HfPdAl (F-43m, no. 216) (lattice parameters set to HfAuAl values) was studied in PET-OMat-S (machine-learned potential), where its Hill shear modulus equals 13.49 GPa, its Hill-averaged Young's modulus equals 38.83 GPa, its c11 equals 130.9 GPa, its c12 equals 94.21 GPa, its c44 equals 10.96 GPa and its Voigt-Reuss-Hill Poisson ratio ν_VRH equals 0.439.
VHf2NbO8 (I-4, no. 82) (lattice parameters set to AlHf2NbO8 values) was studied in PBEsol, where its magnetization M equals 0.2 μB/atom.
Within PBEsol, MgSnAs2 (R3m, no. 160) (uniaxial strain ∥ [0001]: -4.5%, transverse dimensions constant) is found to have an elastic strain energy of 12.41 meV/atom and a uniaxial stress (+ tensile, − compressive) of -3.195 GPa.
Within PBEsol, Ga5AlAs6 (P3m1, no. 156) ((0001)-plane biaxial strain: -1.2%) is found to have a lattice strain perpendicular to the (0001) planes of 0.571 %.
Within LDA, a sheet of HfMoS4 is found to have an electron work function of 6.4 eV.
LaMnCo (Imma, no. 74) ((001)-plane biaxial strain: -3%) was studied in LDA (VWN), where its near-Fermi-level density of states (DOS, window half-width ≈ 0.2 eV) equals 0.977 states/eV per atom, its near-E_F spin polarization equals -14.53 % and its maximum spin magnetic moment on a single atom equals 2.547 μB.
Within CHGNet 0.3.0 (machine-learned potential), cubic cesium strontium bromide is found to have a bulk modulus of 13 GPa.
Within PBEsol, ScGaAl6N8 (C2/m, no. 12) ((100)-plane biaxial strain: +0.75%) is found to have a m_e* of 0.65 m_e.